pristine C54 TiSi2(001), surface Ti atom (bonded to H and 8 Si; level with the adsorbate-free surface's top heavy atom) beside reacted HBr (split into Br (on Ti) and H (on Si and Ti)), 0.64 nm⁻² coverage; PBEsol ΔSCF on r2SCAN+rVV10 geometries (remark: its lab check passed, but had no case like this; the thin slab distorts; the surface is metastable, as it has a lower form; other products may be lower); core-level Ti 2p3/2 binding-energy shift (relative to the substrate's own line) 0.47 eV
TiN(111) with a complete NH monolayer at the would-be N positions, surface Ti atom (bonded to 6 N; 1.1 Å below the surface's top heavy atom; one of 12 alike); RPBE ΔSCF on r2SCAN+rVV10 geometries (remark: its lab check passed, but had no case like this; an idealized termination); core-level Ti 2p3/2 binding-energy shift (relative to the substrate's own line) 0.12 eV